Ca1 Ge1 O6 Se1(11-20) surface (P312) (4.9 Å slab) was studied in HSE06, where its E_vac − E_CBM equals 3.01 eV.
Within mBEEF, KTl2TaSe4 (I-42m) (remark: doubtful: it includes the strain energy of another functional's geometry) is found to have a ΔE_f of -0.83 eV per atom.
Within r2SCAN, Ge3 Si10 Sn1 (R3m) is found to have an a-axis length of 3.929 angstrom and a c-axis lattice parameter of 67.70 angstrom.
Within HSE06, Ca1 Pt2 Y1 (P4/mmm) is found to have a density of states within about 0.4 eV of the Fermi energy of 0.370 states/eV per atom.
Within LDA, a (100) film of Ag1 Au4 Pd4 (approximately 8 Å thick, indexed in the ordered unit cell, with Cu on the outermost Au sites) is found to have a density of states within about 0.2 eV of the Fermi energy of 0.898 states/eV per atom.
Within MS-B86bl, Ag2 Li2 P2 Sr1 (R-3m) is found to have a density of states within about 0.2 eV of the Fermi energy of 0.090 states/eV per atom.
Within HSE06, a sheet of Ga1 Ni5 Se2 (I4/mmm) (1-layer-thick film) (remark: doubtful: it includes the strain energy of another functional's geometry) is found to have a ΔE_f of -0.36 eV per atom.
Ga1 In1 Se2 (P-1) was studied in HLE16, where its average electron effective mass equals 0.23 m₀.
Co1 Ge1 Ni1 Zn1(110) surface (F-43m) (4.0 Å slab) was studied in PBEsol+DMFT, where its largest long-lived d-shell local moment in the paramagnetic state equals 0.807 Bohr magnetons, its max. instantaneous d moment equals 1.517 Bohr magnetons and its quasiparticle mass enhancement 1/Z equals 2.131.
Ga1 In7 S1 Se7 (Pm) was studied in CAM-B3LYP, where its theoretical largest E_g near the Fermi energy equals 3.535 eV and its theoretical ε(lowest unoccupied) − ε(highest occupied) equals 3.535 eV.
Within OFR2, Ca2Pd2Ag (Immm) is found to have a density of states within about 0.2 eV of the Fermi energy of 0.324 states/eV per atom.
Within r2SCAN, scheelite-type SrCrO4(001) surface (6.1 Å slab) is found to have a γ_surf of 0.46 J/m².